Calculated properties

PdCuAsO (No. 129)
functional: GGA-PBEsol
DOS near E_F (about ±0.2 eV): 0.521 states/eV per atom

benitoite-type BaSi4O9
functional: evGW@r²SCAN
computed electronic band gap: 7.58 eV

ordered In0.5Ga0.25Al0.25S (No. 82)
functional: HSE
computed electronic band gap: 2.25 eV

Zn2InSn2 (No. 139)
functional: HSEsol+SOC
computed electronic band gap: 0.00 eV